Simulation summary

| Compound | System | Theory | Remark | Electric quadrupole coupling constant C_Q of the O-17 nucleus [MHz] |
|---|---|---|---|---|
| non-crystalline InGaZnO4 formed by cooling at 270 kelvin per picosecond | O atom (bonded to 3 In at 2.02 to 2.11 Å), quenched sample no. 6, free of defects | LAK on r2SCAN geometries | such values missed their lab check; a learned potential made the glass | 4.29 |